First-principles data

Calculations on the initial uptake of (1-ethyl-1,4-cyclohexadiene)(ethylbenzene)ruthenium after the inhibitor butanethiol (100 Pa; a full layer wherever it stays) on bare TiN(100) versus amorphous Si3N4 with 4.3 NH2 and 4.3 NH per nm² (precursor at 10 Pa) with transition-state theory on r2SCAN+rVV10 (no better than guessing on published processes) (remark: this method missed its lab check on sticking probabilities; first steps on ideal surfaces, not a film's selectivity; one patch of a glass that a learned potential made; the slab has a lower form; this approach missed its lab check on selectivity; uptake on Si3N4 is rough; uptake on TiN(100) may be too low) yield a log₁₀(r(TiN(100))/r(Si3N4)), T = 250 °C of -48.4 and a log₁₀(r(TiN(100))/r(Si3N4)), T = 350 °C of -41.1.